Simulation summary

crystal, space group, system, observed, functional, remark, result
MgLa2Al (110), "P4/mmm, #123", 5.3 Å thin film, -, r²SCAN+D3(BJ)-ATM, -, density of states within about 0.2 eV of the Fermi level 0.880 states/eV per atom
Ba2MnSi3, "Fmmm, #69", -, -, SevenNet-0 (machine-learned potential), -, shear modulus (Hill average) 20.85 GPa; Young's modulus (Hill average) 54.03 GPa; highest zone-centre vibration of the computed cell 313.7 cm⁻¹; Poisson's ratio (Hill average) 0.296; longitudinal speed of sound in a polycrystal 4.048 km/s; transverse speed of sound in a polycrystal 2.180 km/s
NaLiZnO2 (100), "C2/m, #12", 21.1 Å thin film, -, r²SCAN+D3(BJ), -, calculated band gap 2.28 eV
YNi4GaAl2, R-3m, -, -, DFT-HSE06, "doubtful: the average over energy may be far from the value at the Fermi level itself, and can even change the other way", density of states within about 0.4 eV of the Fermi level 0.360 states/eV per atom
Y2NiAs2 (11-20), "P6_3/mmc, #194", 4.0 Å thin film, -, DFT-HSE06, -, ionization potential 4.50 eV
ordered Hf2.5Ti1.5Zn, "Amm2, #38", -, -, DFT-r2SCAN, -, formation energy -0.06 eV/atom
ordered YCuGe0.5Sn0.5, "P3m1, #156", -, -, r²SCAN+SOC, doubtful, density of states within about 0.4 eV of the Fermi level 0.181 states/eV per atom
Sr2Ag4BiSb3, "C222, #21", "Si-on-Sb substitution (4-fold site), 1 out of 9", -, DFT-r2SCAN, doubtful, substitution energy 0.89 eV
TiMo3S7Te, "P3m1, #156", "neutral S vacancy (site 5 of 7), 36-atom simulation cell", -, PBEsol+DMFT, -, largest lasting moment of a d shell in the paramagnet 0.306 μB; largest instantaneous moment of a d shell 1.790 μB
ScCu2Si, "Cmcm, #63", -, -, DFT-HSE06, doubtful: it includes the strain energy of another functional's geometry, formation energy -0.46 eV/atom
SrRuSn3 (100), "I4mm, #107", 4.8 Å thin film, -, DFT-HSE06, -, work function 3.88 eV
WIr (110), "P4/mmm, #123", 9.7 Å thin film, -, DFT (LDA), -, work function 5.08 eV
BaSe2O5, C2/c, -, -, r²SCAN+rVV10, doubtful: it includes the strain energy of another functional's geometry, formation energy -1.62 eV/atom
Ni2AgCuIn2 (11-20), "P3m1, #156", 6.5 Å thin film, -, MACE-MPA-0 (machine-learned potential), -, surface energy 0.81 J/m2
ZrNi8, "I4/mmm, #139", -, -, DFT-r2SCAN, -, density of states within about 0.4 eV of the Fermi level 0.963 states/eV per atom; spin polarisation near the Fermi level -62.88 %; largest spin moment on one atom 0.507 μB
BaTiO3, "Amm2, #38", -, BaTiO3 (P4mm): band gap = 3.3 eV, DFT-PBEsol, -, calculated widest gap near the Fermi level 2.082 eV; calculated gap between filled and empty levels 2.082 eV
inverse perovskite Ti3InN, -, "Al-on-In substitution, 1 out of 8", -, DFT-r2SCAN, -, substitution energy -0.46 eV
Nb2VWC3 (11-20), "R3m, #160", 6.1 Å thin film, -, DFT-r2SCAN, -, work function 3.64 eV
Hf6CuAs2, "P-62m, #189", -, -, DFT-HSE06, -, density of states within about 0.2 eV of the Fermi level 0.548 states/eV per atom
LaHCl2, "P6_3/mmc, #194", "neutral La vacancy, 32-atom simulation cell", -, rVV10, doubtful, calculated widest gap near the Fermi level 1.548 eV
La2Pt8NiPd, "P-6m2, #187", -, -, WC, doubtful: it includes the strain energy of another functional's geometry, energy of mixing from LaPt4Ni and LaPt4Pd in the P6/mmm structure 15.76 meV/atom
Sn7Ge4Si, "P3m1, #156", "neutral Ge interstitial, 36-atom simulation cell", -, HSE03, -, density of states within about 0.4 eV of the Fermi level 0.181 states/eV per atom
Co2HfSi2, I4/mmm, "Zr substituting for Hf, 1 in 5", -, DFT-r2SCAN, -, density of states within about 0.4 eV of the Fermi level 0.478 states/eV per atom
FeCo5Ni2, "I4/mmm, #139", -, -, WC, -, calculated band gap 0.00 eV